Simulation summary

We ran PET-OMAD-S (machine-learned potential) on C2Ge2PbSi3 (Cmm2) and found that its bulk modulus is 90 GPa.

We ran Stillinger-Weber (force field) on hexagonal zinc telluride (P63mc) and found that its bulk modulus is 51 GPa. When ZnTe (F-43m) is measured, the bulk modulus is 50.9 GPa.

When L12 Fe3Pd (Pm-3m) is calculated with DFT-PBE, the bulk modulus is 162 GPa.

When Co2FeMg (Fm-3m) is calculated with SevenNet-0 (machine-learned potential), the bulk modulus is 167 GPa.

When Al5GaP6 (P31m) is calculated with PET-MAD-S 1.6 (machine-learned potential), the bulk modulus is 81 GPa.

When LaNi2PbS6 (Fm-3m) is calculated with DFT-PBE, the bulk modulus is 88 GPa.

When wurtzite InAs (P63mc) is calculated with DFT-PBEsol, the bulk modulus is 56 GPa. Experiment gives InAs (zincblende, F-43m) a bulk modulus of 60 GPa.

When Ag2BiSn (P-6m2) is calculated with PET-MAD-S 1.6 (machine-learned potential), the bulk modulus is 64 GPa.